Simulation summary

We ran LDA on AlAs3In4P2 in Cm (remark: doubtful: the gap is so narrow that the bands may be inverted) and found that its mean electron mass is 0.03 m_e.

When a sheet of Sb2S3 in Pnma (1 layer) is calculated with PBE+D3, the mean electron mass is 0.21 m_e.

When Cd3S2Se in Imm2 is calculated with PBEsol, the mean electron mass is 0.09 m_e.

We ran r²SCAN+D4 on H3NaO5Se in Cc and found that its mean electron mass is 0.63 m_e.

When a sheet of SnGeO2 is calculated with PBEsol, the mean electron mass is 0.51 m_e.

When scandium aluminate in R3c is calculated with PBE (remark: doubtful), the mean electron mass is 2.77 m_e.

When AlGaInO6Sc in Cm is calculated with PBEsol, the mean electron mass is 0.36 m_e.

When a freestanding sheet of orthorhombic germanium monosulfide in Pnma (2-layer-thick film) is calculated with rev-vdW-DF2 (remark: doubtful), the mean electron mass is 1.27 m_e.

When Al3In2Mg3O12Sc in Cm is calculated with PBEsol, the mean electron mass is 0.35 m_e.

When Al2AsGa3Sb4 in Cm is calculated with PBEsol, the mean electron mass is 0.04 m_e.

We ran PBEsol on HfNb2O8Sr in Cm and found that its mean electron mass is 1.48 m_e.

We ran BLYP on Al3AsN2 in Cmc21 and found that its mean electron mass is 0.35 m_e.

When a sheet of InGaSeS is calculated with PBEsol+D3, the mean electron mass is 0.20 m_e.

When BiO2ScSe in Cmcm is calculated with PBEsol, the mean electron mass is 0.51 m_e.

When HfO8Si2Sn in Imm2 is calculated with mBJ, the mean electron mass is 0.41 m_e.

We ran r²SCAN on BaCaO6Zr2 in I-42m (remark: doubtful: the result may have an error that comes from the set-up or the analysis) and found that its mean electron mass is 1.28 m_e.

When InGaSe2 in P63mc is calculated with optB88-vdW, the mean electron mass is 0.07 m_e.

When GaInN6Sc4 in Cmmm is calculated with r²SCAN (remark: doubtful), the mean electron mass is 0.32 m_e.

When Al6AsP2Sb3 in Cm is calculated with PBEsol, the mean electron mass is 0.12 m_e.

When PtS4Sn in P2/m is calculated with PBE+D3(BJ), the mean electron mass is 0.48 m_e.

When a freestanding sheet of indium monotelluride in P-6m2 (2-layer-thick film) is calculated with PBE+D3(BJ) (remark: doubtful), the mean electron mass is 0.12 m_e.

We ran rev-vdW-DF2 on Ge4SSeTe2 in Pm and found that its mean electron mass is 0.22 m_e.

We ran r²SCAN on chalcopyrite LGSe and found that its mean electron mass is 0.28 m_e.

When Al4N6ScY in Cm is calculated with PBE, the mean electron mass is 0.42 m_e.